compound; symmetry; system; method; remark; result; experiment
C4H5BrN2O; P-1; at 3 GPa; PET-MAD-S 1.6+D3(BJ) (machine-learned potential); without LO-TO splitting; highest optical phonon frequency at Γ 3620 cm-1; -
RbNa2Au3BiSb; R3m; -; DFT-HSE06; -; ΔHf -0.4 eV per atom; -
cubic PdBa₄; Pm3̄m; -; MACE-MPA-0 (machine-learned potential); without LO-TO splitting; highest optical phonon frequency at Γ 93 cm-1; -
tetragonal vanadium mononitride; I4/mmm; -; DFT-r2SCAN; -; computed energy gap 0.0 eV; VN (NaCl type, Fm-3m): band gap 0 eV (a metal, no gap)